DFT results

With HSE06@PBE, we obtain for In3GaSe3S (space group P3m1) (+0.75% biaxial strain in the (0001) plane) a calculated direct band gap of 0.956 eV.